Computed values

When [ZnCl(OH)(H<sub>2</sub>O)<sub>2</sub>] (solvent: water) (T-4 geometry, singlet spin state) is calculated with B3LYP-D4/C-PCM with 12 explicit outer waters, the mean bond length ⟨Zn–Cl⟩ is 2.286 Å, the mean Zn–O(hydroxido) bond length is 1.936 Å, the average Zn–OH₂ bond length is 2.032 Å, the count of donated hydrogen bonds to outer-sphere water is 4 and the number of solute–outer water hydrogen bonds with the solute as acceptor is 3. When [ZnCl<sub>4</sub>]²⁻(aq) (T-4 geometry, singlet spin state) is calculated with B3LYP-D4/C-PCM with 12 explicit outer waters, the mean bond length ⟨Zn–Cl⟩ is 2.323 Å, the count of donated hydrogen bonds to outer-sphere water is 0.00 and the number of solute–outer water hydrogen bonds with the solute as acceptor is 8.